Simulation summary

Task: estimate the DFT-HSE06 result for Ga-vacancy-assisted migration of Ga-site Be in β-Ga2O3 (path: the lowest for long-range travel along one line, charge -4) (remark: the pair may not be bound; a rival form or path lies close; not checked against measurements).
Answer: migration volume (positive if pressure raises the barrier) 1.9 Å³, slope of the migration barrier with tensile biaxial strain in the (001) plane 52 meV/% and slope of the migration barrier with tensile strain under uniaxial stress along [100] 47 meV/%

Task: estimate the DFT-HSE06 result for Ca hopping between interstitial positions in baddeleyite-type HfO2 (path: the lowest for long-range travel within one plane, charge +2) (remark: a rival form or path lies close; not checked against measurements).
Answer: migration volume (positive if pressure raises the barrier) 8.9 Å³, slope of the migration barrier with tensile biaxial strain in the (001) plane -45 meV/% and slope of the migration barrier with tensile strain under uniaxial stress along [100] -73 meV/%

Q: What does RPBE give for Al migration by the vacancy mechanism in Mo in Im-3m (path: the lowest for long-range travel, on Mo's site, paired with a vacancy of Mo) (remark: a rival form or path lies close; the same calculation in PBEsol missed its lab check)?
A: The migration volume (positive if pressure raises the barrier) is -0.1 Å³, the slope of the migration barrier with tensile biaxial strain in the (110) plane (minimum over orientations) is -47 meV/%, the slope of the migration barrier with tensile biaxial strain in the (110) plane (maximum over orientations) is 46 meV/%, the slope of the migration barrier with tensile strain under uniaxial stress along [100] (minimum over orientations) is -19 meV/% and the slope of the migration barrier with tensile strain under uniaxial stress along [100] (maximum over orientations) is 11 meV/%.

Task: estimate the DFT-r2SCAN result for S migration by the interstitial mechanism in bixbyite In2O3 in Ia-3 (path: the lowest for long-range travel, charge +2) (remark: a rival form or path lies close; not checked against measurements).
Answer: migration volume (positive if pressure raises the barrier) -0.4 Å³, slope of the migration barrier with tensile biaxial strain in the (001) plane (minimum over orientations) -64 meV/%, slope of the migration barrier with tensile biaxial strain in the (001) plane (maximum over orientations) 141 meV/%, slope of the migration barrier with tensile strain under uniaxial stress along [110] (minimum over orientations) -107 meV/% and slope of the migration barrier with tensile strain under uniaxial stress along [110] (maximum over orientations) 89 meV/%

Q: What does DFT-r2SCAN give for B migration by the vacancy mechanism in diamond cubic Si in Fd-3m (path: the lowest for long-range travel, on Si's site, paired with a vacancy of Si, charge -1) (remark: a rival form or path lies close; this method missed its lab check)?
A: The migration volume (positive if pressure raises the barrier) is -10.0 Å³, the slope of the migration barrier with tensile biaxial strain in the (001) plane (minimum over orientations) is 67 meV/%, the slope of the migration barrier with tensile biaxial strain in the (001) plane (maximum over orientations) is 95 meV/%, the slope of the migration barrier with tensile strain under uniaxial stress along [110] (minimum over orientations) is -88 meV/% and the slope of the migration barrier with tensile strain under uniaxial stress along [110] (maximum over orientations) is 178 meV/%.

Q: What does DFT-PBEsol give for C migration by the interstitial mechanism in rhombohedral LaAlO3 in R-3c (path: the lowest for long-range travel within one plane, charge +4) (remark: rough, as the host's stress is far from linear; a rival form or path lies close; depends on the cell's size; not checked against measurements)?
A: The migration volume (positive if pressure raises the barrier) is 3.7 Å³, the slope of the migration barrier with tensile biaxial strain in the (001) plane is 163 meV/%, the slope of the migration barrier with tensile strain under uniaxial stress along [100] (minimum over orientations) is -82 meV/% and the slope of the migration barrier with tensile strain under uniaxial stress along [100] (maximum over orientations) is 179 meV/%.

Task: estimate the DFT-PBEsol result for Cu-vacancy-assisted migration of Cu-site Ti in Cu (path: the lowest for long-range travel) (remark: a rival form or path lies close; this method missed its lab check).
Answer: migration volume (positive if pressure raises the barrier) 1.8 Å³, slope of the migration barrier with tensile biaxial strain in the (111) plane (minimum over orientations) -30 meV/%, slope of the migration barrier with tensile biaxial strain in the (111) plane (maximum over orientations) -19 meV/%, slope of the migration barrier with tensile strain under uniaxial stress along [100] (minimum over orientations) -67 meV/% and slope of the migration barrier with tensile strain under uniaxial stress along [100] (maximum over orientations) 41 meV/%

Q: What does DFT-HSE06 give for C-vacancy-assisted migration of C-site In in cubic diamond (C) (path: the lowest for long-range travel, charge +1) (remark: the same calculation in r2SCAN missed its lab check)?
A: The migration volume (positive if pressure raises the barrier) is 7.2 Å³, the slope of the migration barrier with tensile biaxial strain in the (001) plane (minimum over orientations) is -462 meV/%, the slope of the migration barrier with tensile biaxial strain in the (001) plane (maximum over orientations) is -304 meV/%, the slope of the migration barrier with tensile strain under uniaxial stress along [110] (minimum over orientations) is -583 meV/% and the slope of the migration barrier with tensile strain under uniaxial stress along [110] (maximum over orientations) is 126 meV/%.

Task: estimate the DFT-HSE06 result for O-vacancy-assisted migration of O-site N in monoclinic ZrO2 (path: the lowest for long-range travel within one plane, charge +1) (remark: a rival form or path lies close; not checked against measurements).
Answer: migration volume (positive if pressure raises the barrier) -1.3 Å³, slope of the migration barrier with tensile biaxial strain in the (001) plane -51 meV/% and slope of the migration barrier with tensile strain under uniaxial stress along [100] -7 meV/%

Task: estimate the RPBE result for Rh-vacancy-assisted migration of Rh-site Zn in Rh (path: the lowest for long-range travel) (remark: a rival form or path lies close; the same calculation in PBEsol missed its lab check).
Answer: migration volume (positive if pressure raises the barrier) 2.2 Å³, slope of the migration barrier with tensile biaxial strain in the (111) plane (minimum over orientations) -63 meV/%, slope of the migration barrier with tensile biaxial strain in the (111) plane (maximum over orientations) -43 meV/%, slope of the migration barrier with tensile strain under uniaxial stress along [100] (minimum over orientations) -100 meV/% and slope of the migration barrier with tensile strain under uniaxial stress along [100] (maximum over orientations) 30 meV/%

Q: What does DFT-PBEsol give for C migration by the interstitial mechanism in rutile SnO2 in P42/mnm (path: the lowest for long-range travel along one line, charge +4) (remark: a rival form or path lies close; not checked against measurements)?
A: The migration volume (positive if pressure raises the barrier) is -2.4 Å³, the slope of the migration barrier with tensile biaxial strain in the (001) plane is 173 meV/%, the slope of the migration barrier with tensile strain under uniaxial stress along [100] (minimum over orientations) is 25 meV/% and the slope of the migration barrier with tensile strain under uniaxial stress along [100] (maximum over orientations) is 43 meV/%.

Task: estimate the DFT-PBEsol result for Pt-vacancy-assisted migration of Pt-site W in Pt (path: the lowest for long-range travel) (remark: this method missed its lab check).
Answer: migration volume (positive if pressure raises the barrier) 3.5 Å³, slope of the migration barrier with tensile biaxial strain in the (111) plane (minimum over orientations) -82 meV/%, slope of the migration barrier with tensile biaxial strain in the (111) plane (maximum over orientations) -15 meV/%, slope of the migration barrier with tensile strain under uniaxial stress along [100] (minimum over orientations) -121 meV/% and slope of the migration barrier with tensile strain under uniaxial stress along [100] (maximum over orientations) 44 meV/%

Task: estimate the DFT-PBEsol result for Ga-vacancy-assisted migration of Ga-site Fe in GaN (path: the lowest for long-range travel within one plane, charge -3) (remark: a rival form or path lies close; not checked against measurements).
Answer: migration volume (positive if pressure raises the barrier) -2.8 Å³

Q: What does DFT-r2SCAN give for N hopping between interstitial positions in MnP-type NiSi in Pnma (path: the lowest for long-range travel along one line) (remark: a rival form or path lies close; not checked against measurements)?
A: The migration volume (positive if pressure raises the barrier) is 2.5 Å³, the slope of the migration barrier with tensile biaxial strain in the (001) plane is 16 meV/% and the slope of the migration barrier with tensile strain under uniaxial stress along [100] is -105 meV/%.

Task: estimate the DFT-PBEsol result for Ru-vacancy-assisted migration of Ru-site Al in Ru (path: the lowest for long-range travel) (remark: a rival form or path lies close; this method missed its lab check).
Answer: migration volume (positive if pressure raises the barrier) 1.6 Å³, slope of the migration barrier with tensile biaxial strain in the (001) plane -84 meV/%, slope of the migration barrier with tensile strain under uniaxial stress along [100] (minimum over orientations) -68 meV/% and slope of the migration barrier with tensile strain under uniaxial stress along [100] (maximum over orientations) 29 meV/%

Task: estimate the DFT-r2SCAN result for Au-vacancy-assisted migration of Au-site Cu in Au (path: the lowest for long-range travel) (remark: a rival form or path lies close; the same calculation in PBEsol missed its lab check).
Answer: migration volume (positive if pressure raises the barrier) 2.9 Å³, slope of the migration barrier with tensile biaxial strain in the (111) plane (minimum over orientations) -22 meV/%, slope of the migration barrier with tensile biaxial strain in the (111) plane (maximum over orientations) -8 meV/%, slope of the migration barrier with tensile strain under uniaxial stress along [100] (minimum over orientations) -33 meV/% and slope of the migration barrier with tensile strain under uniaxial stress along [100] (maximum over orientations) 14 meV/%

Q: What does DFT-HSE06 give for K migration by the interstitial mechanism in α-quartz SiO2 in P3221 (path: the lowest for long-range travel along one line, charge +1) (remark: depends on the cell's size; not checked against measurements)?
A: The migration volume (positive if pressure raises the barrier) is 2.1 Å³, the slope of the migration barrier with tensile biaxial strain in the (001) plane is -16 meV/%, the slope of the migration barrier with tensile strain under uniaxial stress along [100] (minimum over orientations) is -40 meV/% and the slope of the migration barrier with tensile strain under uniaxial stress along [100] (maximum over orientations) is 18 meV/%.

Q: What does DFT-PBEsol give for N hopping between interstitial positions in HfSiO4 in I41/amd (path: the lowest for long-range travel along one line, charge -3) (remark: a rival form or path lies close; not checked against measurements)?
A: The migration volume (positive if pressure raises the barrier) is -4.9 Å³, the slope of the migration barrier with tensile biaxial strain in the (001) plane is 144 meV/%, the slope of the migration barrier with tensile strain under uniaxial stress along [100] (minimum over orientations) is 67 meV/% and the slope of the migration barrier with tensile strain under uniaxial stress along [100] (maximum over orientations) is 69 meV/%.

Q: What does DFT-PBEsol give for N hopping between interstitial positions in alpha-Ti (path: the lowest for long-range travel) (remark: this method missed its lab check)?
A: The migration volume (positive if pressure raises the barrier) is 0.6 Å³, the slope of the migration barrier with tensile biaxial strain in the (001) plane is -62 meV/%, the slope of the migration barrier with tensile strain under uniaxial stress along [100] (minimum over orientations) is -99 meV/% and the slope of the migration barrier with tensile strain under uniaxial stress along [100] (maximum over orientations) is 23 meV/%.

Q: What does DFT-PBEsol give for Ga hopping between interstitial positions in α-Al2O3 in R-3c (path: the lowest for long-range travel, charge +3) (remark: a rival form or path lies close; not checked against measurements)?
A: The migration volume (positive if pressure raises the barrier) is 6.7 Å³, the slope of the migration barrier with tensile biaxial strain in the (001) plane is 54 meV/%, the slope of the migration barrier with tensile strain under uniaxial stress along [100] (minimum over orientations) is -13 meV/% and the slope of the migration barrier with tensile strain under uniaxial stress along [100] (maximum over orientations) is 57 meV/%.

Q: What does DFT-r2SCAN give for Co hopping between interstitial positions in zinc-blende SiGe (an ordered alloy, path: the lowest for long-range travel, charge +1) (remark: a rival form or path lies close; not checked against measurements)?
A: The migration volume (positive if pressure raises the barrier) is 4.0 Å³, the slope of the migration barrier with tensile biaxial strain in the (001) plane (minimum over orientations) is -37 meV/%, the slope of the migration barrier with tensile biaxial strain in the (001) plane (maximum over orientations) is -21 meV/%, the slope of the migration barrier with tensile strain under uniaxial stress along [110] (minimum over orientations) is -28 meV/% and the slope of the migration barrier with tensile strain under uniaxial stress along [110] (maximum over orientations) is -6 meV/%.

Q: What does DFT-r2SCAN give for Na hopping between interstitial positions in InP (path: the lowest for long-range travel, charge +1) (remark: this method missed its lab check)?
A: The migration volume (positive if pressure raises the barrier) is 3.0 Å³, the slope of the migration barrier with tensile biaxial strain in the (001) plane is -12 meV/%, the slope of the migration barrier with tensile strain under uniaxial stress along [110] (minimum over orientations) is -28 meV/% and the slope of the migration barrier with tensile strain under uniaxial stress along [110] (maximum over orientations) is 16 meV/%.

Task: estimate the DFT-HSE06 result for Ca hopping between interstitial positions in Ge (path: the lowest for long-range travel, charge +2) (remark: the same calculation in r2SCAN missed its lab check).
Answer: migration volume (positive if pressure raises the barrier) 6.0 Å³, slope of the migration barrier with tensile biaxial strain in the (001) plane -35 meV/%, slope of the migration barrier with tensile strain under uniaxial stress along [110] (minimum over orientations) -65 meV/% and slope of the migration barrier with tensile strain under uniaxial stress along [110] (maximum over orientations) 30 meV/%

Task: estimate the DFT-HSE06 result for Al-vacancy-assisted migration of Al-site Hf in AlN (path: the lowest for long-range travel, charge -2) (remark: a rival form or path lies close; not checked against measurements).
Answer: migration volume (positive if pressure raises the barrier) 3.3 Å³, slope of the migration barrier with tensile biaxial strain in the (001) plane 81 meV/%, slope of the migration barrier with tensile strain under uniaxial stress along [100] (minimum over orientations) 5 meV/% and slope of the migration barrier with tensile strain under uniaxial stress along [100] (maximum over orientations) 47 meV/%

Q: What does DFT-PBEsol give for Li hopping between interstitial positions in GaAs (path: the lowest for long-range travel, charge +1) (remark: a rival form or path lies close; the same calculation in r2SCAN missed its lab check)?
A: The migration volume (positive if pressure raises the barrier) is 2.3 Å³, the slope of the migration barrier with tensile biaxial strain in the (001) plane is -11 meV/%, the slope of the migration barrier with tensile strain under uniaxial stress along [110] (minimum over orientations) is -14 meV/% and the slope of the migration barrier with tensile strain under uniaxial stress along [110] (maximum over orientations) is 3 meV/%.

Task: estimate the DFT-r2SCAN result for Pt migration by the interstitial mechanism in InGaZnO4 in P2/m (with its cations ordered, path: the lowest for long-range travel along one line, charge +2) (remark: a rival form or path lies close; not checked against measurements).
Answer: migration volume (positive if pressure raises the barrier) 1.9 Å³, slope of the migration barrier with tensile biaxial strain in the (001) plane 45 meV/% and slope of the migration barrier with tensile strain under uniaxial stress along [100] -24 meV/%

Task: estimate the DFT-r2SCAN result for N hopping between interstitial positions in C54-TiSi2 (path: the lowest for long-range travel along one line) (remark: a rival form or path lies close; not checked against measurements).
Answer: migration volume (positive if pressure raises the barrier) -0.3 Å³, slope of the migration barrier with tensile biaxial strain in the (001) plane -41 meV/% and slope of the migration barrier with tensile strain under uniaxial stress along [100] -37 meV/%

Task: estimate the DFT-PBEsol result for La hopping between interstitial positions in CuAu-I ordered InGaAs2 (an ordered alloy, path: the lowest for long-range travel within one plane, charge +3) (remark: a rival form or path lies close; not checked against measurements).
Answer: migration volume (positive if pressure raises the barrier) 0.8 Å³, slope of the migration barrier with tensile biaxial strain in the (001) plane 8 meV/%, slope of the migration barrier with tensile strain under uniaxial stress along [100] of the tetragonal cell (minimum over orientations) -28 meV/% and slope of the migration barrier with tensile strain under uniaxial stress along [100] of the tetragonal cell (maximum over orientations) 35 meV/%

Task: estimate the DFT-r2SCAN result for B hopping between interstitial positions in bcc Ta (path: the lowest for long-range travel) (remark: the same calculation in PBEsol missed its lab check).
Answer: migration volume (positive if pressure raises the barrier) 0.0 Å³, slope of the migration barrier with tensile biaxial strain in the (110) plane (minimum over orientations) -41 meV/%, slope of the migration barrier with tensile biaxial strain in the (110) plane (maximum over orientations) 82 meV/%, slope of the migration barrier with tensile strain under uniaxial stress along [100] (minimum over orientations) -55 meV/% and slope of the migration barrier with tensile strain under uniaxial stress along [100] (maximum over orientations) 110 meV/%

Q: What does DFT-HSE06 give for Cu hopping between interstitial positions in ZnO (path: the lowest for long-range travel within one plane, charge +1) (remark: a rival form or path lies close; not checked against measurements)?
A: The migration volume (positive if pressure raises the barrier) is -3.0 Å³, the slope of the migration barrier with tensile biaxial strain in the (001) plane is -4 meV/%, the slope of the migration barrier with tensile strain under uniaxial stress along [100] (minimum over orientations) is -5 meV/% and the slope of the migration barrier with tensile strain under uniaxial stress along [100] (maximum over orientations) is 7 meV/%.

Q: What does RPBE give for Co-vacancy-assisted migration of Co-site Si in alpha-Co (path: the lowest for long-range travel within one plane) (remark: a rival form or path lies close; this method missed its lab check)?
A: The migration volume (positive if pressure raises the barrier) is 1.5 Å³, the slope of the migration barrier with tensile biaxial strain in the (001) plane is -40 meV/%, the slope of the migration barrier with tensile strain under uniaxial stress along [100] (minimum over orientations) is -33 meV/% and the slope of the migration barrier with tensile strain under uniaxial stress along [100] (maximum over orientations) is 32 meV/%.

Q: What does DFT-HSE06 give for F migration by the interstitial mechanism in rutile GeO2 in P42/mnm (path: the lowest for long-range travel along one line, charge -1) (remark: a rival form or path lies close; not checked against measurements)?
A: The migration volume (positive if pressure raises the barrier) is 1.7 Å³, the slope of the migration barrier with tensile biaxial strain in the (001) plane is -37 meV/%, the slope of the migration barrier with tensile strain under uniaxial stress along [100] (minimum over orientations) is -76 meV/% and the slope of the migration barrier with tensile strain under uniaxial stress along [100] (maximum over orientations) is 55 meV/%.